compound & system & theory & remark & result \\
\hline
an O vacancy with added N near the interface of amorphous SiO2 on amorphous InGaZnO4 (model 2) & 2.3 Å into the amorphous InGaZnO4 from interface 1 & r2SCAN meta-GGA & one site in one model; a metastable level in HSE06; the glass itself may hold the carrier; the same calculation in HSE06 missed its lab check & Fermi level above the amorphous InGaZnO$_4$ VBM at which charge states 0 and -1 have equal formation energy 1.03 eV \\
N on O's site near the interface of amorphous Al2O3 on amorphous InGaZnO4 & 0.2 Å into the amorphous InGaZnO4 from interface 1 & r2SCAN meta-GGA & one site in one model; one charge is only metastable; the glass itself may hold the carrier; includes a wider rearrangement of the stack; the same calculation in HSE06 missed its lab check & Fermi level above the amorphous InGaZnO$_4$ VBM at which charge states +2 and +1 have equal formation energy 1.69 eV \\